When CuCo5 (space group P-62m) is calculated with WC, the net magnetic moment is 1.34 μB per atom.

When CsRb2ScP2O8 (space group P-3m1) is calculated with SevenNet-l3i5 (machine-learned potential) (remark: without LO-TO splitting), the highest zone-center phonon frequency is 1078 cm⁻¹.

We ran vdW-DF-cx on TiZr2MoN4 (space group P3m1, No. 156) (lattice fixed to that of TiNb2MoN4) and found that its net magnetic moment is 0.03 μB per atom.

We ran SevenNet-l3i5 (machine-learned potential) on SrMg2Si2 (space group I4/mmm) and found that its volume is 22.7 Å³ per atom.

We ran SevenNet-0 (machine-learned potential) on Be4Te3O (space group P-43m, No. 215) and found that its shear modulus (Hill average) is 21.48 GPa, its Young's modulus (Hill average) is 57.85 GPa, its elastic constant C11 is 83.79 GPa, its elastic constant C12 is 52.58 GPa, its elastic constant C44 is 26.60 GPa and its Poisson's ratio (Hill average) is 0.347.

When Ta2NbB6 (space group P6/mmm, No. 191) is calculated with PBEsol (remark: without LO-TO splitting), the highest zone-center phonon frequency is 838 cm⁻¹.

We ran PBEsol on GaAl2N3 (space group P-3m1, No. 164) and found that its volume is 8.7 Å³ per atom.

We ran r2SCAN+D4 on B3 BeSe and found that its static dielectric constant is 7.4.

When Ga4AlSb4As (space group Imm2) is calculated with r2SCAN+SOC (remark: doubtful), the mean electron effective mass is 0.15 electron masses.

We ran MS-B86bl on TiSi (space group Fm-3m, No. 225) and found that its volume is 16.6 Å³ per atom.

When Cd8S6SeTe (space group R3m, No. 160) (-2% axial strain in the [0001] direction) is calculated with r2SCAN, the lattice constant a is 4.262 Å, the lattice constant c is 81.48 Å, the density is 5.045 g/cm³, the mean distance to the nearest neighbour is 2.562 Å, the shortest distance from Se to its first shell of neighbours is 2.619 Å and the longest distance from Se to its first shell of neighbours is 2.623 Å.

When Zn4SSe2Te (space group I-42m, No. 121) (-3% axial strain in the [001] direction) is calculated with PET-OMAD-S (machine-learned potential), the volume is 22.6 Å³ per atom.

When Cd2Sn2SSe3 (space group Pmm2, No. 25) is calculated with r2SCAN, the lowest optical phonon at the zone centre (negative if imaginary) is -111.0 cm⁻¹.

When BaSr3Ni4Si4 (space group I4mm, No. 107) (under 4 GPa) is calculated with r2SCAN, the computed band gap is 0.00 eV.

When BaNi3 (space group R-3m, No. 166) (-2% axial strain in the [0001] direction) is calculated with PET-OMat-S (machine-learned potential), the volume is 19.3 Å³ per atom.

When Sn2Ge3SiN8 (space group R3m) (+1.5% uniaxial strain along [0001], other dimensions held) is calculated with PBEsol, the energy relative to the unstrained cell is 3.214 meV/atom and the uniaxial stress, positive in tension is 6.208 GPa.

When MgAl2GeN4 (space group I-42m, No. 121) is calculated with PBEsol, the formation energy is -1.08 eV per atom.

When Y6Co4NiPd (space group I4/mmm) (+1.2% uniaxial strain along [100]) is calculated with HISS, the volume is 21.1 Å³ per atom.

We ran HSE06 on Sc3Ir2Cu (space group P4/mmm, No. 123) and found that its lowest optical phonon at the zone centre (negative if imaginary) is 82.58 cm⁻¹.

When NiWSe4 (space group P2/c, No. 13) is calculated with LDA (remark: doubtful: it includes the strain energy of another functional's geometry), the formation energy is -0.23 eV per atom.

When SrHg2Si2 (space group I4/mmm, No. 139) is calculated with PBEsol, the volume is 22.7 Å³ per atom.

When Cs2ThPbS4 (space group P2/m, No. 10) is calculated with PBEsol, the elastic Debye temperature is 204.1 K.

We ran LDA on Ta3WN4 (space group P-6m2) (remark: doubtful: it includes the strain energy of another functional's geometry) and found that its formation energy is -1.31 eV per atom.

We ran PET-MAD-S 1.6 (machine-learned potential) on Ag8SF6 (space group R-3) (+1.5% biaxial strain in the (10-10) plane) and found that its lowest optical phonon at the zone centre (negative if imaginary) is 16.29 cm⁻¹.

We ran HSE06 on Ga2SbS4 (space group I4/m, No. 87) and found that its shear modulus (Hill average) is 11.89 GPa, its Young's modulus (Hill average) is 28.74 GPa, its elastic constant C11 is 41.65 GPa, its elastic constant C12 is -11.18 GPa, its elastic constant C13 is 3.89 GPa and its elastic constant C33 is 94.30 GPa.

When CdIn2GeSbAs3 (space group Cm, No. 8) (+1.5% axial strain in the [010] direction) is calculated with B3LYP+SOC, the energy relative to the unstrained cell is 1.327 meV/atom and the uniaxial stress, positive in tension is 0.950 GPa.

When KAgC2 (space group P4/mmm, No. 123) is calculated with rMS-RPBEl, the formation energy is 0.28 eV per atom.

We ran PBEsol on Sc3CuNi2 (space group P4/mmm) and found that its formation energy is -0.43 eV per atom.

We ran rVV10 on TiMnTe4 (space group P-3m1, No. 164) (under 0.5 GPa) (remark: without LO-TO splitting) and found that its highest zone-center phonon frequency is 261 cm⁻¹.

We ran HISS on Na2GeBr2Cl2 (space group Cmmm, No. 65) and found that its mean electron effective mass is 0.53 electron masses.

When Cs3KAg2As2 (space group Pm, No. 6) is calculated with r2SCAN, the density is 4.710 g/cm³, the mean distance to the nearest neighbour is 3.105 Å, the lattice constant a is 6.620 Å, the lattice constant b is 6.330 Å, the lattice constant c is 7.056 Å and the β of the conventional cell is 106.7 °.

When YZn3Cu2 (space group Cmmm, No. 65) is calculated with r2SCAN, the density of states within about 0.2 eV of the Fermi level is 0.459 states/eV per atom.